DFT results

When HgYO6I (P312, #149) (lattice parameters set to AcHgO6I values) is calculated with r²SCAN+D3(BJ), the static dielectric constant is 41.